First-principles data

transition-state theory with Eckart tunneling on r2SCAN-D4//ωB97X-D3(BJ) gives the gas-phase protolysis MoH2(EtCp)2 + N2H4 → MoH(NH2NH)(EtCp)2 + H2 (remark: the same calculation in ωB97M-V missed its lab check on rates) a decadic logarithm of the reaction rate constant in cm³ per molecule per second at 100 °C in the high-pressure limit of -46.9, a decadic logarithm of the reaction rate constant in cm³ per molecule per second at 200 °C in the high-pressure limit of -40.1, a decadic logarithm of the reaction rate constant in cm³ per molecule per second at 300 °C in the high-pressure limit of -35.7 and a decadic logarithm of the reaction rate constant in cm³ per molecule per second at 400 °C in the high-pressure limit of -32.6.